With DFT (r2SCAN), we obtain for LaOs2P2 in P4/nmm, #129 a formation energy from the elements of -0.80 eV/atom.
With r2SCANh, we obtain for LaBiO2Cl2 in P4mm, #99 a volume per atom of 19.1 Å^3/atom.